First-principles data

[DFT (r2SCAN)] La3CoIn (P63/mmc) (remark: metallic, and in good metals electrons carry most of the heat): bulk over shear modulus = 2.00, longitudinal sound speed = 3.21 km/s, transverse sound speed = 1.76 km/s, mean sound speed = 1.96 km/s, Debye temperature = 191 K, minimum lattice thermal conductivity = 0.40 W/(m K)